Computed values

According to DFT-r2SCAN, an O atom (bonded to 1 In, 1 Ga and 2 Zn; 2.51 Å from the defect) at an O vacancy holding two H (charge +2; as one H on metal and a hydroxyl; the missing O was bonded to 2 In, 1 Ga and 1 Zn; nearest metals Ga at 1.7 Å, Zn at 2.0 Å, In at 2.6 Å, In at 2.9 Å and Ga at 3.1 Å) in InGaZnO$_{4}$ (amorphous, low density, 5.53 g/cm³) (remark: such values missed their lab check; a learned potential made the glass) has a quadrupole coupling C_Q of ¹⁷O of -3.33 MHz and a field-gradient asymmetry η of 0.85.